Computed values

* In2Ga4Se3S3, sheet, +1.5% uniaxial strain along a shortest lattice vector: MACE-MPA-0 (machine-learned potential) strain energy 1.341 meV/atom, uniaxial stress as force per unit width (positive for tension) 0.886 N/m
* SnGeSi2O8 [Pmmm, orthorhombic], +2% (001) biaxial strain: PET-MAD-S 1.6 (machine-learned potential) strain energy 16.09 meV/atom, average of the two in-plane principal stresses (tension taken as positive) 13.29 GPa
* kesterite Cu2ZnSnSe4 [I-4], +2% biaxial strain in the (001) plane, other dimensions held: PBE strain energy 6.692 meV/atom, average of the two in-plane principal stresses (tension taken as positive) 2.214 GPa
* Bi3SbTe6 [Pm, monoclinic], +1.2% uniaxial deformation along [100]: r2SCAN+D3(BJ) strain energy 0.792 meV/atom, uniaxial tensile stress (negative in compression) 0.618 GPa
* SnSi3O8 [Immm, orthorhombic], +1.5% (010) biaxial strain: rigid-ion Morse (force field) strain energy 6.188 meV/atom, average of the two in-plane principal stresses (tension taken as positive) 6.993 GPa
* WMoSe4, 2D sheet, strained +2% along both in-plane axes: PBE strain energy 10.04 meV/atom, mean in-plane stress (σ_xx + σ_yy)/2 (negative in compression) 2.553 N/m
* Mn2AuIn [P4/mmm, tetragonal], -2% (110) biaxial strain: MACE-MPA-0 (machine-learned potential) strain energy 8.291 meV/atom, average of the two in-plane principal stresses (tension taken as positive) -4.132 GPa
* Sc5AlN6 [C2/m, monoclinic], +2% (001) biaxial strain: PET-OMat-S (machine-learned potential) strain energy 12.29 meV/atom, average of the two in-plane principal stresses (tension taken as positive) 8.643 GPa
* Cu2ZnHfSe4 [I-4, tetragonal], uniaxial [001] strain of +2%, laterally clamped: MACE-MPA-0 (machine-learned potential) strain energy 2.027 meV/atom, uniaxial tensile stress (negative in compression) 1.348 GPa
* In2PSb [P3m1, trigonal], -3.6% (10-10) biaxial strain: SevenNet-0 (machine-learned potential) strain energy 14.00 meV/atom, average of the two in-plane principal stresses (tension taken as positive) -2.036 GPa
* Mn6FeNi7 [P4/mmm, tetragonal], -4.5% equibiaxial strain in (001), other strain components zero: SevenNet-0 (machine-learned potential) (remark: doubtful: it relaxed to a cell whose proportions differ from the given one's by over 8%) strain energy 42.95 meV/atom, average of the two in-plane principal stresses (tension taken as positive) -13.63 GPa
* TiCrCSi [R3m, rhombohedral], uniaxial [0001] strain of -4.5%, laterally clamped: MACE-MPA-0 (machine-learned potential) strain energy 23.75 meV/atom, uniaxial tensile stress (negative in compression) -13.83 GPa
* Li2TaNbO6 [R3, rhombohedral], -0.75% (0001) biaxial strain: PBE strain energy 1.079 meV/atom, average of the two in-plane principal stresses (tension taken as positive) -1.691 GPa
* Mo2SSe3 [P3m1, trigonal], -1.5% (0001) biaxial strain: LDA strain energy 6.886 meV/atom, average of the two in-plane principal stresses (tension taken as positive) -3.916 GPa
* wurtzite AlSb, +1% (10-10) biaxial strain: PBE strain energy 1.880 meV/atom, average of the two in-plane principal stresses (tension taken as positive) 1.010 GPa
* InGe2SbS5, sheet, +3.6% biaxial strain in its plane: r2SCAN strain energy 21.64 meV/atom, mean in-plane stress (σ_xx + σ_yy)/2 (negative in compression) 6.320 N/m
* Sb4Se3SI4 [Pm, monoclinic], +2% uniaxial deformation along [100]: r2SCAN (remark: doubtful: it includes the strain energy of another functional's geometry) strain energy -3.973 meV/atom
* ZnMn2Se4 [Fd-3m], -1.2% biaxial strain in the (001) plane: MACE-MPA-0 (machine-learned potential) strain energy 1.004 meV/atom, average of the two in-plane principal stresses (tension taken as positive) -0.613 GPa
* eta2-AlCu [C2/m, monoclinic], uniaxial [100] strain of +1.6%, laterally clamped: EAM (force field) strain energy 2.954 meV/atom, uniaxial tensile stress (negative in compression) 4.357 GPa
* SnS, sheet, +3.2% uniaxial strain along a shortest lattice vector: PET-OMat-S (machine-learned potential) strain energy 3.183 meV/atom, uniaxial stress as force per unit width (positive for tension) 0.758 N/m
* ilmenite-type MnSnO3, -2.25% (0001) biaxial strain: SevenNet-l3i5 (machine-learned potential) strain energy 11.37 meV/atom, average of the two in-plane principal stresses (tension taken as positive) -6.511 GPa
* WMoO6 [P4/nmm], -1% biaxial strain in the (001) plane: r2SCAN strain energy 3.711 meV/atom, average of the two in-plane principal stresses (tension taken as positive) -4.053 GPa
* CdZnSnO4 [Pmma], -0.8% biaxial strain in the (001) plane: SevenNet-0 (machine-learned potential) strain energy 0.929 meV/atom, average of the two in-plane principal stresses (tension taken as positive) -1.391 GPa
* TiWO5 [Amm2, orthorhombic], +1.2% (001) biaxial strain: PBEsol strain energy 5.775 meV/atom, average of the two in-plane principal stresses (tension taken as positive) 6.157 GPa